First-principles data

SevenNet-l3i5 (machine-learned potential) predicts that Mn2InB2 [Cmmm] has an average volume per atom of 10.7 Å3/atom.
vdW-DF gives Ag3LiS2 [Ibam] (+0.75% uniaxial strain along [100]) an average volume per atom of 23.7 Å3/atom.
PBEsol predicts that silver manganese oxide (AgMn₄O₈) [No. 166] has an average volume per atom of 12.1 Å3/atom.
optB88-vdW predicts that Sn2NF [Pmn21] has an average volume per atom of 19.8 Å3/atom.